Calculated properties

Ge6Se5Te (space group C2/m), +1.5% uniaxial strain along [100] by GW (G0W0@r²SCAN) (remark: doubtful: the gap is so narrow that the bands may be crossed or inverted) → calculated E_gap 0.08 eV
orthorhombic Ba3CdO4 (space group Amm2, No. 38), in the unit cell of Ba3PbO4 by PBEsol → absorption edge at α = 10 μm⁻¹ 2.358 eV, reflectivity at 589 nm 17.99 %, index of refraction at 589 nm 2.409, k at 589 nm 0.359, index of refraction at 193 nm 2.122, k at 193 nm 0.863
triclinic AlAsIn4P3Sb (space group P1, No. 1) by HSE06 → average volume per atom 26.7 A^3/atom
trigonal Hf3P4Ta (space group P3m1, No. 156) by PET-OMAD-S (machine-learned potential) → C44 145.6 GPa, Poisson's ratio (Voigt–Reuss–Hill average) 0.284, polycrystalline longitudinal sound velocity 5.127 km/s, polycrystalline transverse sound velocity 2.817 km/s, Debye temperature from elastic wave velocities 363.0 K
orthorhombic AuCs3Ge4 (space group Pmmn, No. 59), uniaxial strain ∥ [010]: -1.5% by PBEsol (remark: doubtful) → hole conductivity effective mass (directional harmonic mean) 0.411 mₑ
trigonal Nb2SSeTe2 (space group P3m1, No. 156), P3m1 chemical order, 31% hetero-pairs by r²SCAN+D3(BJ) → DOS within ~0.4 eV of EF 0.726 states/eV per atom, relative energy vs. the P3m1 ordering with 8% heteroatomic pairs 0.415 meV atom⁻¹
Zr3Pb3C4Ge2 (space group Pmm2) by PET-OMAD-S (machine-learned potential) → lowest zone-centre optic mode frequency (negative when imaginary) -63.70 1/cm
hexagonal Al6AuCuLa6Si4 (space group P-62m, No. 189), +4.5% biaxial (0001) strain at constant perpendicular cell length by r2SCAN → DOS within ~0.4 eV of EF 0.457 states/eV per atom, total energy per atom referenced to zero strain 38.94 meV atom⁻¹, avg. in-plane stress (+ = tension) 5.480 GPa